Calculated properties

Compound	Space group	Case	Method	r2SCAN+U BTE mode-averaged phonon linewidth normalized by frequency at room temperature [%]	Wave-like tunneling fraction of the lattice thermal conductivity at room temperature from the Boltzmann transport equation with r2SCAN+U [%]
CuPdO₂	I4₁22, no. 98	temperature: 300	Boltzmann equation in r2SCAN+U	0.53	0.32
Mg₄VO₅	I4/mmm, no. 139	temperature: 300	Boltzmann equation in r2SCAN+U	0.75	1.73
Ba₇Ca₂Mn₅O₂₀	C2, no. 5	temperature: 300	Boltzmann equation in r2SCAN+U	5.27	45.85
NiMn(BO₃)₂	R3̄, no. 148	temperature: 300	Boltzmann equation in r2SCAN+U	0.78	1.24